Q: What does r²SCAN+rVV10 give for C15H19NO4S in P2_1, monoclinic?
A: The mean Bader basin volume V_Bader of C is 8.8 Å3, the mean Bader basin volume V_Bader of H is 6.4 Å3, the mean Bader basin volume V_Bader of O is 16.0 Å3, the mean Bader basin volume V_Bader of N is 10.1 Å3 and the mean Bader basin volume V_Bader of S is 26.2 Å3.

Task: estimate the r2SCAN result for CaZr(AsO4)2 in I-4m2, tetragonal.
Answer: mean Bader basin volume V_Bader of Ca 10.4 Å3, mean Bader basin volume V_Bader of Zr 10.1 Å3, mean Bader basin volume V_Bader of As 7.6 Å3 and mean Bader basin volume V_Bader of O 14.1 Å3

Q: What does r2SCAN give for Mn4NiIrAl2 in P-4m2, tetragonal?
A: The mean Bader basin volume V_Bader of Mn is 12.4 Å3, the mean Bader basin volume V_Bader of Ni is 16.4 Å3, the mean Bader basin volume V_Bader of Ir is 25.7 Å3 and the mean Bader basin volume V_Bader of Al is 7.6 Å3.

Q: What does r²SCAN+rVV10 give for InSb3 in Amm2?
A: The mean Bader basin volume V_Bader of In is 24.2 Å3 and the mean Bader basin volume V_Bader of Sb is 31.3 Å3.

Q: What does r2SCAN give for V2MoFe in P4/mmm, tetragonal?
A: The mean Bader basin volume V_Bader of V is 10.8 Å3, the mean Bader basin volume V_Bader of Mo is 17.5 Å3 and the mean Bader basin volume V_Bader of Fe is 15.0 Å3.

Q: What does r2SCAN give for Ac(NO3)2Br in C2/c, monoclinic?
A: The mean Bader basin volume V_Bader of Ac is 22.9 Å3, the mean Bader basin volume V_Bader of N is 5.5 Å3, the mean Bader basin volume V_Bader of Br is 38.4 Å3 and the mean Bader basin volume V_Bader of O is 13.9 Å3.

Task: estimate the r2SCAN result for Mn2NiPd6 in Fmmm, orthorhombic.
Answer: mean Bader basin volume V_Bader of Mn 10.6 Å3, mean Bader basin volume V_Bader of Ni 11.6 Å3 and mean Bader basin volume V_Bader of Pd 16.1 Å3

Q: What does r²SCAN+rVV10 give for RbCe2CuTe4 in Cmcm, orthorhombic?
A: The mean Bader basin volume V_Bader of Rb is 28.4 Å3, the mean Bader basin volume V_Bader of Ce is 22.7 Å3, the mean Bader basin volume V_Bader of Cu is 16.9 Å3 and the mean Bader basin volume V_Bader of Te is 45.8 Å3.

Task: estimate the r²SCAN+rVV10 result for Al3AsSe3 in Cm, monoclinic.
Answer: mean Bader basin volume V_Bader of Al 6.7 Å3, mean Bader basin volume V_Bader of As 37.4 Å3 and mean Bader basin volume V_Bader of Se 37.3 Å3

Q: What does r2SCAN give for Na2CeWN4 in Pmn21?
A: The mean Bader basin volume V_Bader of Na is 8.9 Å3, the mean Bader basin volume V_Bader of Ce is 19.3 Å3, the mean Bader basin volume V_Bader of W is 12.9 Å3 and the mean Bader basin volume V_Bader of N is 19.4 Å3.

Q: What does r2SCAN give for Y5Zn2Al in I4/mcm, tetragonal?
A: The mean Bader basin volume V_Bader of Y is 20.3 Å3, the mean Bader basin volume V_Bader of Zn is 31.6 Å3 and the mean Bader basin volume V_Bader of Al is 42.0 Å3.

Q: What does r2SCAN give for V3W2Mo in Cmmm, orthorhombic?
A: The mean Bader basin volume V_Bader of V is 11.2 Å3, the mean Bader basin volume V_Bader of W is 18.3 Å3 and the mean Bader basin volume V_Bader of Mo is 17.0 Å3.